First-principles data

| Crystal | Space group | Case | Theory | Remark | Result | observed |
|---|---|---|---|---|---|---|
| Al2ZnY3 | P4/mmm | neutral missing Al atom, supercell size: 24 atoms | r²SCAN | - | mean radial shift ⟨Δr⟩ of the defect's first neighbours (negative if inward) -0.059 Å; maximum atomic displacement in the host lattice 0.093 Å | - |
| ordered Mg0.2Hg0.8Se0.2Te0.8 | Imm2 | - | HSE06 | - | calculated lowest direct band-gap energy E_dir 0.324 eV | - |
| GeSi3C3Sn | P3m1 | neutral Sn vacancy (site 1 of 2), 48-atom cell | GFN1-xTB (tight binding) | - | density of states N(E) averaged over approximately EF ± 0.4 eV 0.218 states/eV per atom | - |
| In2Hf6N(0001) | P-3m1 | t_film = 10.2 Å | vdW-DF3-opt2 | - | work function φ 4.49 eV | - |
| CuC3NH4I | - | neutral missing H atom (site 4 of 4) in a sheet, supercell size: 40 atoms | HISS | - | calculated E_gap (HOMO-LUMO) 1.673 eV; net spin magnetic moment per cell 1 μB; largest atomic spin magnetic moment 0.165 μB | - |
| V2Mg2O7 | C2/m | - | PBEsol | - | heat of formation -2.59 eV per atom | V2Mg2O7 (phase not stated): formation enthalpy = -2836 kJ/mol (298 K) |
| Sn3Ir4La2Sb | C222 | Ba-for-La substitution, 1/6 substitution | PBEsol | - | a-axis length 6.366 Å; b lattice parameter 6.378 Å; c 10.68 Å; mean distance between the dopant and its 16 nearest neighbours 3.494 Å; relative change in volume per atom 0.879 % | - |
| PdTiZr(100) | P4/nmm | t_film = 7.9 Å | r²SCAN | - | average nearest-neighbour interatomic distance 2.716 Å; film thickness measured between the outermost atomic centers 6.271 Å; shortest interatomic contact 2.580 Å | - |
| ScCr2Ga4 | I4/mmm | (101) surface, 7.8 Å film | SOGGA | doubtful | density of states N(E) averaged over approximately EF ± 0.2 eV 0.691 states/eV per atom; spin polarisation in the vicinity of the Fermi level -12.47 %; largest atomic spin magnetic moment 2.508 μB | - |
| InAgBa4 | P4/mmm | Cu-for-Ag substitution, 1/4 substitution | r²SCAN | - | density of states N(E) averaged over approximately EF ± 0.4 eV 1.002 states/eV per atom | - |
| Sn2CdPb2S5(11-20) | R-3m | t_film = 8.1 Å | SevenNet-l3i5 (machine-learned potential) | - | specific surface energy 0.12 J/m2 | - |
| InZr6Hf | P-6m2 | Ta-for-Zr substitution (site 1 of 2), Ta doping level: 16.7% | r2SCAN-L | - | density of states N(E) averaged over approximately EF ± 0.4 eV 1.021 states/eV per atom | - |
| BiSb3S3Te3 | Pm | sheet, 2 layers | LDA | - | calculated energy band gap 0.38 eV | - |
| Si4CGe3(100) | I-42m | t_film = 13.1 Å | r²SCAN | - | average nearest-neighbour interatomic distance 2.125 Å; film thickness measured between the outermost atomic centers 11.42 Å; shortest interatomic contact 1.930 Å | - |
| TaCo2Ni | R-3m | (0001) surface, 18.5 Å film | PBEsol | - | net magnetization 0.22 μ_B/atom | - |
| Ag2Pt7Ni5Ir2 | I-42m | - | PBEsol | - | density ρ 17.07 g/cm³; average nearest-neighbour interatomic distance 2.627 Å; a-axis length 5.389 Å; c 15.13 Å; average distance between Ni and its 12 nearest neighbours 2.678 Å; average distance between Pt and its 12 nearest neighbours 2.697 Å | - |